## LiNi4O5 (I4/m)
r2SCAN results
shear modulus of elasticity: 97 GPa
E-modulus: 248 GPa

## BaCuTe2 (P4/nmm)
r2SCAN results
shear modulus of elasticity: 14 GPa
E-modulus: 38 GPa

## SrPt6B4 (P-3m1)
r2SCAN results
shear modulus of elasticity: 30 GPa
E-modulus: 85 GPa

## Cs2HgPtBr6 (I4/mmm)
r²SCAN+rVV10 results
shear modulus of elasticity: 9 GPa
E-modulus: 24 GPa